Calculated properties

Crystal & Space group & System & experimental value & Theory & Remark & Result \\
\hline
Ti & Fm-3m & - & - & PBE & - & electronic DOS in a window of about ±0.2 eV centered on the Fermi energy 1.734 states/eV per atom; average band velocity magnitude at E$_{F}$ 3.355 10⁵ m/s \\
Sc2In2AlGa3N8 & C2/m & - & - & PET-MAD-S 1.6 (machine-learned potential) & - & E$_{f}$ -0.74 eV/atom \\
MgZnGe2O6 & R3 & - & - & rigid-ion Morse (force field) & - & arithmetic mean of the Voigt and Reuss shear moduli 89.67 GPa; VRH Young's modulus 232.3 GPa; second-order elastic constant C$_{11}$ 383.4 GPa; second-order elastic constant C$_{12}$ 147.9 GPa; second-order elastic constant C$_{13}$ 88.79 GPa; second-order elastic constant C$_{33}$ 309.1 GPa \\
iron oxychloride & Pmmn & two-dimensional (2D) nanosheet, 2 layers & - & rev-vdW-DF2 & - & electronic DOS in a window of about ±0.2 eV centered on the Fermi energy 1.039 states/eV per atom; spin polarization P close to the Fermi level -45.34 %; highest spin moment of any atom 3.356 μ_B \\
HfSn$_{3}$S$_{8}$ & Cm & Sb dopant on a Sn site (Sb$_{Sn}$) (site 3 of 3), 1 in 6 & - & r2SCAN+D3(BJ) & - & calculated maximum bandgap in the neighbourhood of the Fermi energy 0.351 eV \\
PbGe & F$\bar{4}$3m & neutral Pb-on-Ge antisite defect (Pb$_{Ge}$), 32-atom cell, Pb-rich & - & vdW-DF-C09 & doubtful: it includes the strain energy of another functional's geometry & formation energy 0.80 eV \\
silica & Cc & (010) surface, 13.2 Å film & SiO2 (amorphous): ionisation energy 9.4 eV & PBE0@PBE & - & IP 8.31 eV \\
GeBiSbTe4 & R3m & sheet, 1 layer & - & rev-vdW-DF2 & - & electron affinity χ 4.36 eV \\
Hf$_{4}$Ta$_{2}$In$_{5}$ & C2/c & - & - & SevenNet-0 (machine-learned potential) & - & bulk modulus 116 GPa \\
sodium niobate & R3c & (11$\bar{2}$0) surface, 10.8 Å film & - & LDA & - & average distance from each atom to its closest neighbor 1.950 Å; extent of the slab's atomic coordinates along the surface normal 10.06 Å; minimum nearest-neighbour distance 1.776 Å \\
tetratantalum hafnium pentacarbide & R$\bar{3}$m & Nb dopant on a Hf site (Nb$_{Hf}$), 1 in 4 & - & r2SCAN+D3(BJ) & - & electronic DOS in a window of about ±0.4 eV centered on the Fermi energy 0.282 states/eV per atom \\
cubic sodium bismuthide & - & - & Na3Bi (P63/mmc): formation enthalpy -191 kJ/mol & PBEsol+D3(BJ) & doubtful: it includes the strain energy of another functional's geometry & E$_{f}$ -0.41 eV/atom \\
baddeleyite-type TiO2 & P21/c & (001) surface, 4.9 Å film & TiO2 (rutile, P42/mnm): mean surface energy 2.2 J/m² (anhydrous surface) & LDA+U & doubtful: it includes the strain energy of another functional's geometry & surface energy 1.41 J/m2 \\
Sn$_{3}$GeO$_{8}$ & Pmmm & P dopant on an O site (P$_{O}$) (site 4 of 4), 1 in 16 & - & PBEsol & - & total magnetic moment per cell 1.028 μ_B; highest spin moment of any atom 0.319 μ_B \\
HfZrO4 & - & (010) film, about 10 Å thick (on the ordered crystal's own axes) & - & HSE06@PBE & - & calculated electronic band gap 5.13 eV \\
HfTa$_{2}$NbC$_{4}$ & P2/m & neutral Hf-on-Ta antisite defect (Hf$_{Ta}$) (site 2 of 2), 32-atom cell, from the pure elements & - & r²SCAN & doubtful: it includes the strain energy of another functional's geometry & formation energy -0.73 eV \\